Calculated properties

Task: estimate the DD-RSH-CAM result for Mg on Hf's site in monoclinic HfO2 in P21/c.
Answer: (0/2-) defect level above the top of the valence band 2.05 eV and (0/2-) defect level below the bottom of the conduction band 4.73 eV